compound; symmetry; system; method; remark; result
Hf2TiSe6; C2/m; -1% uniaxial strain along [010]; r2SCAN+D3(BJ); -; "E_strained − E_unstrained 1.005 meV atom⁻¹; longitudinal stress in uniaxial tension (+) or compression (−) -1.218 GPa"
intermetallic Ag3InSnBi; R3; applied [0001]–[1-100] shear of +1.5%; PET-OMat-S (machine-learned potential); doubtful: the cells may differ in a second way, such as a distortion that only some of them made, so their differences needn't come from the stated change; "E_strained − E_unstrained 0.219 meV atom⁻¹; shear stress component 0.091 GPa"
Cd3SbBr3; Pm-3m; (111) in-plane biaxial strain of -2.4%; PET-MAD-S 1.6 (machine-learned potential); -; "E_strained − E_unstrained 6.234 meV atom⁻¹; half-trace of the in-plane stress tensor (compression negative) -1.482 GPa"
strontium copper manganese germanide (SrCuMnGe2); I-4m2; uniaxially strained by +3% along [001]; DFT (PBEsol); -; "E_strained − E_unstrained 3.857 meV atom⁻¹; longitudinal stress in uniaxial tension (+) or compression (−) 2.306 GPa"
rubidium silver thallium fluoride (Rb2AgTlF6); C2/m; uniaxially strained by -1% along [100]; DFT (r2SCAN); -; "E_strained − E_unstrained 0.209 meV atom⁻¹; longitudinal stress in uniaxial tension (+) or compression (−) -0.288 GPa"
MgC2; P42/mnm; -0.75% biaxial strain in the (110) plane; PET-MAD-S 1.6 (machine-learned potential); -; "E_strained − E_unstrained 0.935 meV atom⁻¹; half-trace of the in-plane stress tensor (compression negative) -1.583 GPa"
ordered Mg0.5Zn0.5Te; Pmn2_1; uniaxially strained by +2% along [100]; PET-MAD-S 1.6+D3(BJ) (machine-learned potential); -; "E_strained − E_unstrained 1.742 meV atom⁻¹; longitudinal stress in uniaxial tension (+) or compression (−) 0.909 GPa"
MgZnO2; Cm; -1.6% biaxial strain in the (001) plane; DFT (PBEsol); -; "E_strained − E_unstrained 3.579 meV atom⁻¹; half-trace of the in-plane stress tensor (compression negative) -2.909 GPa"
Rh2O3(II)-type Fe2O3; Pbcn; (100) in-plane biaxial strain of -0.75%; SevenNet-0 (machine-learned potential); -; "E_strained − E_unstrained 0.823 meV atom⁻¹; half-trace of the in-plane stress tensor (compression negative) -1.659 GPa"
ordered PbS0.25Te0.75; P4/mmm; ε = +2% along [001], all other strain components zero; DFT (r2SCAN); -; "E_strained − E_unstrained 4.380 meV atom⁻¹; longitudinal stress in uniaxial tension (+) or compression (−) 2.055 GPa"
intermetallic Mn6NiBi2; P-62m; (10-10) in-plane biaxial strain of -2%; MACE-MPA-0 (machine-learned potential); -; "E_strained − E_unstrained 2.862 meV atom⁻¹; half-trace of the in-plane stress tensor (compression negative) -1.508 GPa"
ordered Zn0.5Cd0.5Te; P-4m2; uniaxially strained by +1.5% along [110]; bond-order (force field); -; "E_strained − E_unstrained 0.877 meV atom⁻¹; longitudinal stress in uniaxial tension (+) or compression (−) 0.621 GPa"
cubic Hf3N4; -; (110) in-plane biaxial strain of +1.5%; rMS-RPBEl; -; "E_strained − E_unstrained 5.501 meV atom⁻¹; half-trace of the in-plane stress tensor (compression negative) 5.464 GPa"
intermetallic Yb2AgAuIn4; Amm2; uniaxially strained by +1.5% along [010]; DFT (r2SCAN); -; "E_strained − E_unstrained 1.130 meV atom⁻¹; longitudinal stress in uniaxial tension (+) or compression (−) 1.137 GPa"
As2Se3; C2/m; uniaxially strained by -1% along [010]; rev-vdW-DF2; -; "E_strained − E_unstrained 0.663 meV atom⁻¹; longitudinal stress in uniaxial tension (+) or compression (−) -0.868 GPa"
BaPdGa6; P4/mmm; +2% biaxial strain in the (001) plane, other dimensions held; DFT (PBEsol); -; "E_strained − E_unstrained 7.035 meV atom⁻¹; half-trace of the in-plane stress tensor (compression negative) 2.803 GPa"